Calculated properties

ZnNb2SbTe3 in Pm by r2SCAN+rVV10 -> bulk modulus 64 GPa
Mg2HgSe3 in Cc by r2SCAN+rVV10 -> bulk modulus 51 GPa